Calculated properties

Crystal, Space group, System, Theory, Remark, Result
wurtzite AlN with B on 16.7% of the cation sites, -, "(0001) film at +2% biaxial strain, one quasi-random Al40B8N48 cell", r2SCAN+rVV10, -, mass per unit volume 3.239 g/cc; effective polar phonon frequency normal to the c axis 565 cm⁻¹; effective IR-active phonon frequency for E ∥ c 603 cm⁻¹
"single Ru atom adsorbed at an A-type, square-microfaceted step of Ag(111)", -, -, transition-state theory on r2SCAN+rVV10, "this method missed its lab check on barriers; the adatom is metastable, as it's lower once it enters or rearranges the surface", hop frequency per pathway for crossing the descending step at 25 °C 15 s⁻¹; hop frequency per pathway for crossing the descending step at 100 °C 2600 s⁻¹; hop frequency per pathway for crossing the descending step at 250 °C 920000 s⁻¹; hop frequency per pathway for crossing the descending step at 400 °C 2.4e+07 s⁻¹
stepped Cl-covered Si(001)-(2×1) with SB steps of the rebonded type, -, "reaction SiH4(g) + Cl* → H* + SiH3Cl(g) (exchange with a surface group; the two bonds swap partners) at a surface Si atom that is rebonded to a step, cell cross-section 4.73 nm² parallel to the surface", r2SCAN+rVV10, -, "ZPE contribution to the surface reaction barrier E_a, referenced to the adsorbed reactant -0.02 eV; ZPE(TS) − ZPE(separated reactants) 0.03 eV; zero-point vibrational energy (ZPVE) correction to the adsorption energy of the reactant before it reacts 0.05 eV; zero-point vibrational energy (ZPVE) correction to the reaction energy between separated reactants and separated products 0.04 eV"
the reaction Al(CH3)(Cp)* → Al(Cp)* + CH3* on Al/Ni-terminated NiAl(110), -, -, RPBE//rev-vdW-DF2, this method puts whole depositions too far uphill, ΔE_r (each adsorbed species calculated separately) -0.19 eV
Al, Fm-3m, "free-standing 2.99 nm thick (100) film, 15 atomic layers", DFT (r2SCAN), -, separation of atomic planes 1 and 2 from the top after relaxation 2.011 Å; separation of atomic planes 2 and 3 from the top after relaxation 2.007 Å; separation of atomic planes 3 and 4 from the top after relaxation 1.985 Å
bare (0001)-oriented cobalt surface, -, "ordered monolayer of the amine C4H11N (R-NH2 → RNH2*, R = butyl), 5.44 molecules/nm², 2 per cell", BEEF-vdW on rev-vdW-DF2 geometries, not checked against measurements, SAM formation energy per molecule vs the unfunctionalized surface and gas-phase precursor (negative if exothermic) -0.53 eV; substrate work function before coating 5.14 eV
amorphous InGaZnO4 of low density (5.53 g/cm³), -, "O atom (of a hydroxyl; neighbours In at 2.13 Å (which has 5 O), In at 2.16 Å (6 O); H at 0.982 Å; 0.98 Å from the defect) at interstitial H (charge -1; as a hydroxyl; nearest metals Zn at 2.3 Å, In at 2.5 Å, In at 2.6 Å, In at 3.0 Å and Ga at 3.5 Å)", DFT (r2SCAN), "not checked against measurements; a learned potential made the glass; metals trap two of the electrons, and in HSE06 such forms are almost never as stable as charge +1; includes a lasting rearrangement of the glass; without the cell's charged background, about 0.2 eV higher per unit of positive charge; with the core hole its sign may differ", "O 1s binding energy shift without final-state effects, relative to the O average in the defect-free film -0.02 eV; initial-state O 1s core-level binding energy shift relative to the same atom in the defect-free structure 0.24 eV"
cubic diamond (carbon), -, "B_C–Hᵢ pair, charge state 0", DFT (r2SCAN), such values missed their lab check, "C 1s E_B(defective) − E_B(pristine) in the initial-state picture for an atom 1.4 Å from the defect centre 0.46 eV; C 1s E_B(defective) − E_B(pristine) in the initial-state picture for an atom 1.5 Å from the defect centre -0.61 eV; initial-state C 1s BE shift vs. the perfect crystal (avg. of 2 atoms, 1.9 Å from defect center) -1.07 eV; initial-state ΔE_B(C 1s) w.r.t. perfect crystal (avg. of 2 atoms at r = 2.3 Å from defect center, lower-valued of 2 site types at this r) 0.05 eV; mean C 1s BE shift vs. defect-free bulk in the initial-state approximation (2 atoms 2.3 Å from the defect centre, higher-valued of 2 groups at this distance) 0.24 eV; C 1s E_B(defective) − E_B(pristine) in the initial-state picture for an atom 2.5 Å from the defect centre 0.41 eV"
amorphous 10:1:1 indium-gallium-zinc oxide, -, "O atom (bonded to 4 In at 2.10 to 2.25 Å), melt-quench model no. 2, without defects", DFT (r2SCAN), such values missed their lab check; a learned potential made the glass, ¹⁷O quadrupolar coupling constant C_Q 1.96 MHz; electric-field-gradient (EFG) asymmetry η 0.36
"Sn(iPr)(NMe2)3 adsorbed on hydroxylated α-Al2O3(0001), with 15.3 bridging OH per nm²", -, associative (non-dissociative) adsorption at 0.73 nm⁻², r2SCAN+rVV10, -, Bader net charge on the adsorbed molecule or its fragments 0.08 e; VL shift upon adsorption -0.28 eV
quartz (silica), #154, "Fᵢ–Hᵢ pair, defect charge +1, electron spin 1/2, point symmetry ~C1", hybrid DFT (HSE06), "HSE06, which gave the structure, may spread the hole too far", summed spin population Σρ(F) 0.14 electrons; summed spin population Σρ(H) 0.00 electrons; summed spin population Σρ(O) 0.88 electrons; summed spin population Σρ(Si) -0.02 electrons
reaction HF* → F* + H* on Al-terminated θ-CuAl2(001) precovered with 10.9 F per nm², -, 1.46 nm² of surface per periodic cell, r2SCAN+rVV10//rev-vdW-DF2, "the same calculation in rev-vdW-DF2 missed its lab check on clean surfaces' barriers; the layer has a lower arrangement that the search missed; the barrier may be too high, as the path starts above the reactants' lowest state; the surface itself rearranges; counts from the reactant's rearranged layer; the top may be too high, as its layer is in a higher form than the reactant's; the search may have missed a lower arrangement of the layer; may include a further rebuilding of the surface; any barrier to entering the layer is left out; the saddle is mainly another motion than the bond's breaking", apparent activation energy relative to the gas-phase reactant 0.14 eV
gas-phase dissociative electron attachment e⁻ + AsH2(OtBu) → AsH2 + OtBu⁻, -, -, B2GP-PLYP-D3(BJ)//ωB97X-D3(BJ), not checked against measurements, thermochemical threshold at 0 K 1.02 eV
•Si≡C3 defect near the SiO₂/4H-SiC(11̄00) interface, -, "0.2 Å into the 4H-SiC from interface 1, total charge 0, reaction: Si• + H2 → Si-H + H", LC-ωPBE, one path at one site in one model; a doubtful saddle; no saddle lies above both ends; the same calculation in HSE06 missed its lab check, transition-state energy relative to the isolated neutral dangling bond and gas-phase H₂ 0.94 eV
c-indium oxide, -, "V_In–Hᵢ pair, charge -1, spin 1/2, on the In site with 6 O at a mean 2.19 Å, about C1 symmetry, nucleus: O with 4 In at 2.17 to 2.26 Å, 2.67 Å from the atom with the most spin", r2SCAN on HSE06 geometries, this charge is never the stable one, ¹⁷O C_Q -0.97 MHz; N↑ − N↓ in the atom's Voronoi cell 0.087 electrons
"F-transfer step from adsorbed CFC(O)O to the Ir(111) surface, CFC(O)O* → CC(O)O* + F*", -, -, RPBE//rev-vdW-DF2, -, activation energy from the adsorbed reactant 0.59 eV